According to rev-vdW-DF2, the (110) surface of SrHN [I4mm] (10.6 Å film) has an ionization potential of 2.58 eV.
According to rVV10, Rh substituting for As (6-fold site) in As2Se3 [C2/m] (1 in 12) has an energy of substitution of -0.76 eV.
According to hybrid DFT (HSE06), a neutral K vacancy defect in KCuTe [P-6m2, No. 187] (supercell of 24 atoms) has a computed maximum bandgap in the neighbourhood of the Fermi energy of 1.605 eV and a computed gap between the highest occupied and lowest unoccupied levels of 0.000 eV.
At the MACE-MPA-0+D3(BJ) (machine-learned potential) level, Au at the Cd position in NaCl-type CdSe (1/16 substitution) shows an energy of substitution of 1.40 eV.
According to hybrid DFT (HSE06), the MgScAu2 (10-10) surface [P6_3/mmc, No. 194] (t_film = 11.8 Å) has a computed band gap of 0.00 eV.
At the DFT-PBEsol level, Ta2Mo4B3C [Amm2, No. 38] shows a ΔEf of -0.31 eV per atom.
According to DSH, Hf at the Sc position in ScSi2TaO8 [I-4, No. 82] (1/4 substitution) (remark: doubtful: the k-mesh, or the interpolation on it, may be too coarse) has a computed maximum bandgap in the neighbourhood of the Fermi energy of 5.110 eV.
At the DFT-PBEsol level, the LaPdIn4 (110) surface [Cmcm, No. 63] (t_film = 8.8 Å) shows a N(E) within ~0.2 eV of EF of 0.685 states/eV per atom.
According to HISS, Ga substituting for Al in YAlO3 [Pnma] (1 in 8) has a computed maximum bandgap in the neighbourhood of the Fermi energy of 8.430 eV and a computed gap between the highest occupied and lowest unoccupied levels of 8.430 eV.
At the hybrid DFT (HSE06) level, the (10-10) surface of Sc3Pd2Zn3 [P-62m] (6.0 Å film) shows a work function φ of 3.41 eV.
According to DFT-PBEsol, the (001) surface of Na2Li2IrO4 [C2/m] (12.0 Å film) has a net magnetic moment μ of 0.11 μB/atom.
According to DFT-PBEsol, a neutral Au-on-Pd antisite defect in Pd2AuZn3 [P4/mmm, No. 123] (supercell of 24 atoms) has a N(E) within ~0.4 eV of EF of 0.305 states/eV per atom.
At the DFT (r2SCAN) level, a neutral K vacancy defect in KAuS3 [C2/c, No. 15] (supercell of 30 atoms) shows an average displacement of first-nearest-neighbor atoms away from the defect site of -0.264 Å and a largest host-atom relaxation distance of 0.784 Å.
At the DFT (r2SCAN) level, PdAuAgIn2 [P3m1, No. 156] (remark: doubtful: the k-mesh, or the interpolation on it, may be too coarse) shows a cell length a of 4.536 Å and a c of 5.611 Å.
According to hybrid DFT (HSE06), the α-Ti (10-11) surface [P6_3/mmc, No. 194] (t_film = 11.0 Å) (remark: doubtful: it includes the strain energy of another functional's geometry) has a specific surface energy of 2.20 J/m2. Measurements on Ti (P63/mmc) find a mean surface energy of 1.7 J/m².
At the DFT (r2SCAN) level, Bi at the Fe position (13-fold site) in epsilon-Fe5Al8 (1/10 substitution) shows a cell length a of 8.986 Å, an average bond length at the dopant site (13 nearest neighbors) of 2.919 Å and a relative change in volume per atom of 7.490 %.